Calculated properties

Formula	Symmetry	Case	Functional	Remark	Average volume per atom [Å³ per atom]
Cd₅S₃Te₂	I4̄m2	-0.75% uniaxial strain along [001]	HSE06	-	29.1
BaPtF	R3̄m	-	GGA-PBEsol	-	22.4
CeSH	P6₃/mmc	-	GGA-PBEsol	-	15.9
Ag2HgPbS2Te2	Fmm2	-	PET-OMAD-S (machine-learned potential)	-	28.9
TiIrAg2	P4/mmm	-	rMS-RPBEl	-	15.8
InAl₃Sb₄	P4̄3m	at 3 GPa	mBEEF	-	29.2
LuScIn₄S₈	C2/m	-2% biaxial strain in the (010) plane	HISS	-	23.2
Hf₃ZrSe₈	P2/m	-	r²SCAN	-	25.4
TaNbPd	P4/nmm	-	r²SCAN	-	16.9
LaNi₃Cu₂	P6/mmm	-	r2SCAN+SOC	-	14.5
YInCu₂Te₄	P2/m	-	r2SCAN+D3(BJ)-ATM	-	27.6
rhombohedral CsGeBr3	R3m	-	WC	doubtful	32.9